DFT results

tetragonal Pt₉ZnIn₂ in P4/mmm, Au substituting for Pt (AuPt) (site 1 of 4), substituted fraction x = 1/18 by r²SCAN -> electronic density of states near the Fermi level (within about 0.4 eV) 0.661 states/eV per atom
monoclinic Ga₆N₅As in Cm by r2SCAN+SOC -> electronic density of states near the Fermi level (within about 0.4 eV) 0.035 states/eV per atom
tetragonal RuNbO₄ in I4₁md by r²SCAN -> electronic density of states near the Fermi level (within about 0.4 eV) 0.232 states/eV per atom, spin polarisation near the Fermi level -37.61 %, highest spin moment of any atom 0.661 Bohr magnetons
Sr2Cu4ZnSi3 in C222, Ge substituting for Si (4-fold site), 1 in 9 by r²SCAN -> electronic density of states near the Fermi level (within about 0.4 eV) 0.381 states/eV per atom